DFT results

HSE06 + transition-state theory with r2SCAN prefactors run on interstitial H in amorphous In-Ti oxide (In:Ti = 5:1), 155-atom sample no. 6 (remark: a learned potential made the glass; the activation energy is too high, to judge by measurements on In-Ga-Zn oxides) finished: activation energy of the defect's diffusivity (charge +1, 100 to 400 °C) = 1.33 eV, log10 of the diffusivity's Arrhenius prefactor in cm²/s (charge +1, 100 to 400 °C) = -0.8
r2SCAN + transition-state theory run on hydrogen interstitial (H_i) in low-density amorphous InGaZnO₄, density 5.24 g/cc, 168-atom supercell, sample 8 (remark: a learned potential made the glass; the activation energy is too high, to judge by measurements) finished: activation energy of the defect's diffusivity (charge +1, 100 to 400 °C) = 1.16 eV, log10 of the diffusivity's Arrhenius prefactor in cm²/s (charge +1, 100 to 400 °C) = -2.8